First-principles data

RPBE-D3//r2SCAN+rVV10 run on SiH2(NEt2)2 adsorbed on dried amorphous SiO2, with strained, exposed Si and 1.4 free OH per nm², coverage 0.69 per nm², intact (remark: the same calculation in r2SCAN+rVV10 missed its lab check; one small patch, and a learned potential made the glass; the surface is metastable, as it has a lower form; at best metastable, as a reacted form is lower in r2SCAN+rVV10) finished: E_ads (negative for stable adsorption) = -1.63 eV